Relaxed structures from a DFT study of a free-standing (001) film of 4 cation layers cut from tetragonal (P42/nmc) ZrO2; indexed on a 3.6 × 3.6 × 5.2 Å cell, with 2 H2O taken up on each face per 26 Å² cell

They can include metastable forms, forms that only their symmetry keeps from distorting, and reference structures, such as a clean host or a free molecule. Many lattices were held, and may come from another functional. Learned potentials proposed many of the starting structures, and made any amorphous part.

A film (8 H, 20 O and 8 Zr atoms), relaxed in r2SCAN+rVV10:
36
Lattice="5.0837 0 0 0 5.0837 0 0 0 27.2" pbc="T T F"
H 3.165 4.01 7.019
O 2.618 3.641 7.72
H 4.736 1.262 7.766
H 3.082 2.783 7.937
O 4.106 1.501 8.454
O 4.961 4.013 8.837
H 0.589 4.71 8.884
O 1.56 0.907 9.215
Zr 3.212 4.943 9.697
Zr 0.415 2.325 10.061
O 2.077 3.467 10.442
O 3.924 1.225 11.076
O 4.398 3.812 11.417
O 1.21 1.568 11.924
Zr 2.851 2.74 12.361
Zr 5.067 0.194 12.768
O 1.627 4.116 13.17
O 3.513 1.288 13.747
O 3.987 3.784 14.068
O 0.793 0.959 14.634
Zr 2.436 4.88 15.04
Zr 4.648 2.33 15.452
O 1.213 3.497 15.869
O 3.095 1.261 16.409
O 3.581 3.856 16.734
O 0.337 1.601 17.359
Zr 2.004 2.753 17.728
Zr 4.271 0.139 18.141
O 0.857 4.18 18.569
H 1.826 0.319 18.858
O 2.48 1.07 19.002
O 3.384 3.553 19.331
H 4.404 2.209 19.961
O 4.838 1.329 20.105
H 2.854 3.836 20.083
H 0.707 1.482 20.181

A film (8 H, 20 O and 8 Zr atoms), relaxed in r2SCAN+rVV10:
36
Lattice="5.0837 0 0 0 5.0837 0 0 0 26" pbc="T T F"
H 4.124 0.962 7.003
H 0.938 4.146 7.002
H 1.605 1.625 7.198
H 3.459 3.479 7.2
O 3.546 1.541 7.511
O 1.516 3.566 7.51
O 1.045 1.065 7.77
O 4.017 4.04 7.773
Zr 2.53 0.009 8.897
Zr 5.074 2.553 8.898
O 3.917 1.164 9.994
O 1.146 3.939 9.993
O 1.33 1.354 10.345
O 3.735 3.749 10.352
Zr 5.076 0.011 11.45
Zr 2.54 2.54 11.484
O 3.767 1.311 12.546
O 1.309 3.783 12.551
O 1.205 1.209 12.962
O 3.87 3.883 12.98
Zr 0.006 2.556 14.023
Zr 2.521 5.07 14.069
O 3.839 1.287 15.1
O 1.233 3.801 15.113
O 1.291 1.265 15.542
O 3.787 3.825 15.614
Zr 5.043 0.076 16.623
Zr 2.547 2.485 16.638
O 3.496 0.969 17.598
O 1.67 4.219 17.639
H 2.38 4.927 17.659
O 0.911 1.718 18.046
O 4.265 3.475 18.162
H 4.998 2.727 18.301
H 1.324 1.332 18.823
H 3.968 3.845 18.998

A film (8 H, 20 O and 8 Zr atoms), relaxed in r2SCAN+rVV10:
36
Lattice="5.0837 0 0 0 5.0837 0 0 0 26.7" pbc="T T F"
H 1.398 3.84 6.982
H 3.897 1.375 7.238
H 2.424 2.767 7.72
O 1.699 3.512 7.833
O 3.444 1.739 8.004
H 4.897 4.938 8.432
O 0.932 1.001 8.473
O 4.192 4.229 8.464
Zr 2.468 0.1 9.405
Zr 5.058 2.5 9.458
O 1.328 3.788 10.4
O 3.788 1.248 10.511
O 1.261 1.279 11.001
O 3.86 3.751 11.032
Zr 5.057 0.003 12.035
Zr 2.544 2.546 12.05
O 3.819 1.271 13.091
O 1.246 3.812 13.052
O 1.277 1.271 13.598
O 3.789 3.812 13.639
Zr 0.004 2.547 14.641
Zr 2.516 0.004 14.653
O 3.803 1.277 15.688
O 1.33 3.745 15.654
O 1.246 1.246 16.179
O 3.882 3.784 16.294
Zr 2.517 2.501 17.228
Zr 5.011 0.103 17.289
O 3.477 1.005 18.218
O 1.654 4.23 18.22
H 2.359 4.94 18.257
O 0.906 1.741 18.689
O 4.245 3.518 18.866
H 4.968 2.773 18.977
H 1.364 1.38 19.453
H 3.946 3.844 19.718

A film (8 H, 20 O and 8 Zr atoms), relaxed in r2SCAN+rVV10:
36
Lattice="5.0837 0 0 0 5.0837 0 0 0 27" pbc="T T F"
H 3.753 1.272 7
O 4.658 1.446 7.28
H 1.471 4.017 7.309
H 0.012 0.566 7.466
O 0.941 4.339 8.045
O 3.459 3.721 8.363
H 2.421 2.465 8.467
O 1.782 1.715 8.598
Zr 4.962 2.746 9.219
Zr 2.45 5.025 9.562
O 4.242 1.023 10.037
O 1.156 3.687 10.593
O 3.712 3.76 10.94
O 1.663 1.026 11.286
Zr 4.982 0.041 11.904
Zr 2.394 2.697 12.207
O 4.127 1.646 12.806
O 1.137 4.048 13.221
O 3.69 4.07 13.558
O 1.516 1.589 13.879
Zr 4.965 2.718 14.556
Zr 2.416 0.03 14.841
O 3.804 1.38 15.553
O 1.313 3.641 15.831
O 3.887 3.853 16.188
O 1.354 1.062 16.52
Zr 2.74 2.435 17.231
Zr 0.245 4.737 17.469
O 3.569 0.701 18.218
H 2.865 0.006 18.289
O 1.781 3.814 18.366
O 4.323 3.154 18.735
O 0.905 1.24 19.123
H 0.24 2.004 19.172
H 3.714 3.477 19.406
H 1.169 0.958 20

A film (8 H, 20 O and 8 Zr atoms), relaxed in r2SCAN+rVV10:
36
Lattice="5.0837 0 0 0 5.0837 0 0 0 26.5" pbc="T T F"
O 2.424 1.319 7.047
H 3.378 1.472 6.976
H 0.44 3.831 7.074
H 1.991 2.199 7.192
O 0.97 3.548 7.826
O 0.064 1.066 8.152
H 4.494 0.315 8.299
O 3.527 4.178 8.592
Zr 1.855 0.135 9.014
Zr 4.672 2.747 9.428
O 3.001 1.601 9.792
O 1.166 3.853 10.425
O 0.679 1.255 10.744
O 3.886 3.486 11.292
Zr 2.231 2.327 11.702
Zr 0.021 4.877 12.116
O 3.454 0.947 12.511
O 1.576 3.782 13.095
O 1.096 1.289 13.405
O 4.302 4.124 13.99
Zr 2.65 0.194 14.384
Zr 0.44 2.744 14.799
O 3.869 1.585 15.208
O 1.993 3.815 15.757
O 1.504 1.218 16.075
O 4.754 3.469 16.709
Zr 3.083 2.324 17.072
Zr 0.817 4.935 17.485
O 4.229 0.892 17.907
H 3.263 4.755 18.201
O 2.608 4.004 18.348
O 1.702 1.522 18.674
H 0.683 2.872 19.308
H 2.232 1.239 19.426
H 4.38 3.599 19.524
O 0.25 3.752 19.453
